Calculated properties

A surface Rh atom (bonded to 9 Rh, and to S of the adsorbate; 0.1 Å above the adsorbate-free surface's top heavy atom; one of 2 alike) beside intact adsorbed SF4 on pristine rhodium (111) substrate (coverage 1.01 per nm²) was studied in PBEsol ΔSCF on r2SCAN+rVV10 geometries (remark: its lab check passed, but had no case like this), where its core-level Rh 3d5/2 binding energy (from the Fermi level, calibrated to one measured line) equals 306.92 eV and its core-level Rh 3d5/2 binding-energy shift (relative to the substrate's own line) equals -0.30 eV.